At the G0W0@ωB97X-D3(BJ)//ωB97X-D3(BJ) level, gaseous MgCl(OtBu) (name: (tert-butoxo)chloromagnesium) (remark: not checked against measurements) shows a binding energy of occupied level 14 (counted from the highest, with levels of like energy grouped) of 29.7 eV.
At the G0W0@ωB97X-D3(BJ)//ωB97X-D3(BJ) level, gaseous GaMe2(Me-amd) (name: (N,N'-dimethylacetamidinato)dimethylgallium) (remark: not checked against measurements) shows a binding energy of occupied level 14 (counted from the highest, with levels of like energy grouped) of 16.4 eV, a binding energy of occupied level 15 (counted from the highest, with levels of like energy grouped) of 16.5 eV, a binding energy of occupied level 16 (counted from the highest, with levels of like energy grouped) of 17.5 eV, a binding energy of occupied level 17 (counted from the highest, with levels of like energy grouped) of 21.2 eV, a binding energy of occupied level 18 (counted from the highest, with levels of like energy grouped) of 23.1 eV and a binding energy of occupied level 19 (counted from the highest, with levels of like energy grouped) of 24.0 eV.
According to G0W0@ωB97X-D3(BJ)//ωB97X-D3(BJ), gaseous ZnMe(CH2Ph) (name: (benzyl)(methyl)zinc) (remark: not checked against measurements) has a binding energy of occupied level 14 (counted from the highest, with levels of like energy grouped) of 16.4 eV, a binding energy of occupied level 15 (counted from the highest, with levels of like energy grouped) of 16.6 eV, a binding energy of occupied level 16 (counted from the highest, with levels of like energy grouped) of 16.7 eV, a binding energy of occupied level 17 (counted from the highest, with levels of like energy grouped) of 16.9 eV, a binding energy of occupied level 18 (counted from the highest, with levels of like energy grouped) of 18.8 eV and a binding energy of occupied level 19 (counted from the highest, with levels of like energy grouped) of 19.5 eV.